Simulation summary

Li3PbSb3Te7 in R3, temperature: 600, bands: hse06, carriers: electrons, doping: 19 by derived from strained cells' stresses (r2SCAN) -> P-wave velocity VP 2.7 km s⁻¹